Br6 Pd1 Pt1 (space group R-3), at the lattice parameters of NiPtBr6 | PBEsol+DMFT | maximum long-time d-shell magnetic moment in the paramagnetic phase 0.399 μ_B | maximum instantaneous local moment of a d shell 0.976 μ_B | quasiparticle mass renormalization 1.323
Ag1 In1 Pd1 Pt1 (space group Pmmm) | PBEsol+DMFT | maximum long-time d-shell magnetic moment in the paramagnetic phase 0.000 μ_B | maximum instantaneous local moment of a d shell 0.665 μ_B | quasiparticle mass renormalization 1.007
Co2 Fe1 Ni1 Zr8 (space group P422) | PBEsol+DMFT | maximum long-time d-shell magnetic moment in the paramagnetic phase 0.251 μ_B | maximum instantaneous local moment of a d shell 1.748 μ_B | quasiparticle mass renormalization 1.141
Ga1 Mn3 N1 (space group Pm-3m) | PBEsol+DMFT | maximum long-time d-shell magnetic moment in the paramagnetic phase 3.000 μ_B | maximum instantaneous local moment of a d shell 3.310 μ_B
Pt1 Ru2 W1 (space group P4/mmm) | PBEsol+DMFT | maximum long-time d-shell magnetic moment in the paramagnetic phase 0.062 μ_B | maximum instantaneous local moment of a d shell 1.530 μ_B | quasiparticle mass renormalization 1.125
Al2 Co6 In1 Zr3 (space group Immm) | PBEsol+DMFT | maximum long-time d-shell magnetic moment in the paramagnetic phase 0.452 μ_B | maximum instantaneous local moment of a d shell 1.454 μ_B | quasiparticle mass renormalization 1.868
N2 O1 Ru4 Sn1 (space group P-6m2) | PBEsol+DMFT | maximum long-time d-shell magnetic moment in the paramagnetic phase 0.348 μ_B | maximum instantaneous local moment of a d shell 1.622 μ_B | quasiparticle mass renormalization 1.336
Al1 Co4 Ge1 In2 (space group Pmmm) | PBEsol+DMFT | maximum long-time d-shell magnetic moment in the paramagnetic phase 0.393 μ_B | maximum instantaneous local moment of a d shell 1.398 μ_B | quasiparticle mass renormalization 1.735
Bf-TiB | PBEsol+DMFT | maximum long-time d-shell magnetic moment in the paramagnetic phase 0.094 μ_B | maximum instantaneous local moment of a d shell 1.574 μ_B | quasiparticle mass renormalization 1.140
Cr1 N1 Zr2 (space group R-3m) | PBEsol+DMFT | maximum long-time d-shell magnetic moment in the paramagnetic phase 4.470 μ_B | maximum instantaneous local moment of a d shell 4.543 μ_B
ordered TiS0.5Se0.5Te (space group P3m1), at the lattice parameters of Hf2SSeTe2 | PBEsol+DMFT | maximum long-time d-shell magnetic moment in the paramagnetic phase 0.140 μ_B | maximum instantaneous local moment of a d shell 1.513 μ_B | quasiparticle mass renormalization 1.163
S5 Te1 Ti1 V2 (space group P3m1) | PBEsol+DMFT | maximum long-time d-shell magnetic moment in the paramagnetic phase 0.635 μ_B | maximum instantaneous local moment of a d shell 1.909 μ_B | quasiparticle mass renormalization 1.587
Br6 V1 Zr1 (space group P-31m) | PBEsol+DMFT | maximum long-time d-shell magnetic moment in the paramagnetic phase 2.928 μ_B | maximum instantaneous local moment of a d shell 3.062 μ_B
Ag1 Al1 Cu2 O4 (space group I-42m) | PBEsol+DMFT | maximum long-time d-shell magnetic moment in the paramagnetic phase 0.880 μ_B | maximum instantaneous local moment of a d shell 0.952 μ_B
Li1 Pt1 Ti4 (space group P4/mmm) | PBEsol+DMFT | maximum long-time d-shell magnetic moment in the paramagnetic phase 0.103 μ_B | maximum instantaneous local moment of a d shell 1.714 μ_B | quasiparticle mass renormalization 1.159
Ag1 Nb8 (space group I4/mmm), (001)-plane biaxial strain: -1% | PBEsol+DMFT | maximum long-time d-shell magnetic moment in the paramagnetic phase 0.133 μ_B | maximum instantaneous local moment of a d shell 1.755 μ_B | quasiparticle mass renormalization 1.116
C4 Mo1 Si1 V2 (space group P3m1) | PBEsol+DMFT | maximum long-time d-shell magnetic moment in the paramagnetic phase 0.193 μ_B | maximum instantaneous local moment of a d shell 1.742 μ_B | quasiparticle mass renormalization 1.195
O6 V2 Zn1 (space group C2), (100)-plane biaxial strain: -0.75% | PBEsol+DMFT | maximum long-time d-shell magnetic moment in the paramagnetic phase 0.053 μ_B | maximum instantaneous local moment of a d shell 1.467 μ_B
Al1 Si1 Ti1 (space group Cmcm) | PBEsol+DMFT | maximum long-time d-shell magnetic moment in the paramagnetic phase 0.118 μ_B | maximum instantaneous local moment of a d shell 1.634 μ_B | quasiparticle mass renormalization 1.128
Ir1 Rh1 W2 (space group I4/mmm) | PBEsol+DMFT | maximum long-time d-shell magnetic moment in the paramagnetic phase 0.030 μ_B | maximum instantaneous local moment of a d shell 1.268 μ_B | quasiparticle mass renormalization 1.018
Pt1 Si3 Ti4 (space group Cmmm) | PBEsol+DMFT | maximum long-time d-shell magnetic moment in the paramagnetic phase 0.185 μ_B | maximum instantaneous local moment of a d shell 1.631 μ_B | quasiparticle mass renormalization 1.201
A15 Nb3In | PBEsol+DMFT | maximum long-time d-shell magnetic moment in the paramagnetic phase 0.212 μ_B | maximum instantaneous local moment of a d shell 1.756 μ_B | quasiparticle mass renormalization 1.154
C40 NbSi2 (space group P6222) | PBEsol+DMFT | maximum long-time d-shell magnetic moment in the paramagnetic phase 0.093 μ_B | maximum instantaneous local moment of a d shell 1.712 μ_B | quasiparticle mass renormalization 1.065
Hf3 P4 V1 (space group P3m1) | PBEsol+DMFT | maximum long-time d-shell magnetic moment in the paramagnetic phase 0.812 μ_B | maximum instantaneous local moment of a d shell 2.014 μ_B | quasiparticle mass renormalization 1.560
As1 La1 Ni1 (space group P63/mmc) | PBEsol+DMFT | maximum long-time d-shell magnetic moment in the paramagnetic phase 0.029 μ_B | maximum instantaneous local moment of a d shell 0.985 μ_B | quasiparticle mass renormalization 1.134
Sr2Li2CoO2S2 (space group I4/mmm), +1.5% uniaxial strain along [001] | PBEsol+DMFT | maximum long-time d-shell magnetic moment in the paramagnetic phase 2.797 μ_B | maximum instantaneous local moment of a d shell 2.845 μ_B
zinc-blende MnTe, at the lattice parameters of MgTe | PBEsol+DMFT | maximum long-time d-shell magnetic moment in the paramagnetic phase 4.835 μ_B | maximum instantaneous local moment of a d shell 4.851 μ_B
Ni1 Pd1 Pt2 V2 (space group Pmm2) | PBEsol+DMFT | maximum long-time d-shell magnetic moment in the paramagnetic phase 0.410 μ_B | maximum instantaneous local moment of a d shell 1.977 μ_B | quasiparticle mass renormalization 1.387
Ni2 Pt1 Si1 (space group I4/mcm) | PBEsol+DMFT | maximum long-time d-shell magnetic moment in the paramagnetic phase 0.054 μ_B | maximum instantaneous local moment of a d shell 0.995 μ_B | quasiparticle mass renormalization 1.321
N1 Ni2 Si2 Sr1 (space group I4/mmm), uniaxial strain ∥ [100]: +3% | PBEsol+DMFT | maximum long-time d-shell magnetic moment in the paramagnetic phase 0.055 μ_B | maximum instantaneous local moment of a d shell 0.974 μ_B | quasiparticle mass renormalization 1.172
Al1 Cu1 Mg1 Ni1 (space group F-43m) | PBEsol+DMFT | maximum long-time d-shell magnetic moment in the paramagnetic phase 0.047 μ_B | maximum instantaneous local moment of a d shell 0.893 μ_B | quasiparticle mass renormalization 1.119
ordered V2CS0.5Se0.5 (space group P-6m2) | PBEsol+DMFT | maximum long-time d-shell magnetic moment in the paramagnetic phase 0.251 μ_B | maximum instantaneous local moment of a d shell 1.814 μ_B | quasiparticle mass renormalization 1.310